Formula, Symmetry, System, Theory, Remark, Result
C6Br6, P21/c, -0.75% biaxial strain in the (100) plane, HSE06+D3, -, lattice parameter along the a axis 8.655 Å; cell length b 4.135 Å; c-axis lattice parameter 17.16 Å; mass per unit volume 3.336 g/cc; avg. NN distance r_NN 1.634 Å; min. C–1NN distance 1.397 Å
monoclinic Ta8Nb2Ni, "C2/m, #12", -, r2SCAN, -, mass per unit volume 14.69 g/cc; avg. NN distance r_NN 2.794 Å; lattice parameter along the a axis 16.50 Å; cell length b 3.304 Å; c-axis lattice parameter 7.259 Å; angle between the a and c axes of the conventional cell 104.9 degrees
SrRuFeO6, P-31c, "-4.5% biaxial strain in the (0001) plane, other dimensions held", r2SCAN, doubtful: two programs disagree under PBEsol, maximum local spin moment 2.410 Bohr magnetons; E(ε) − E(0) 59.02 meV atom⁻¹
hexagonal Sc3Pd2Al4, "P-6, #174", -, PBEsol, -, density of states N(E) averaged over approximately E_F ± 0.2 eV 0.374 states/eV per atom; VRH shear modulus G 54.33 GPa; aggregate Young's modulus Y (VRH) 139.1 GPa; single-crystal elastic constant C11 182.9 GPa; single-crystal elastic constant C12 59.38 GPa; single-crystal elastic constant C13 90.24 GPa
tetragonal RuAu3Al4, "P4/mmm, #123", -, LDA, -, lowest zone-center optical phonon frequency (negative if imaginary) 19.59 cm-1
Sc2PdAl4Ge2, I4/mmm, -, PBEsol, -, cell volume per atom 17.6 Å³/atom
Cs2NaNbOBr5, I4mm, -, r2SCAN, doubtful, mass per unit volume 4.247 g/cc
Pt4Cu3Al, I4/mmm, -, MACE-MPA-0 (machine-learned potential), -, lowest zone-center optical phonon frequency (negative if imaginary) 75.01 cm-1
tetragonal Y2Rh5P2, "P4/mmm, #123", -, PBEsol+DMFT, -, long-time d-shell moment in the paramagnet (maximum over sites) 0.085 Bohr magnetons; largest instantaneous d-electron local moment 1.201 Bohr magnetons; mass enhancement factor 1.109
VMnPt4Al2, P4mm, -, PET-OMat-S (machine-learned potential), -, cell volume per atom 14.7 Å³/atom
C10H12O8, P-1, at 6 GPa, HSE06+D3(BJ), -, calculated smallest direct gap 4.516 eV
HfFe4Al8, I4/mmm, at 7.5 GPa, PBEsol, -, cell volume per atom 13.0 Å³/atom